Simulation summary

Al5InN6 (space group C2/m)
functional: PET-OMAD-S (machine-learned potential)
volume per atom: 9 Å³ per atom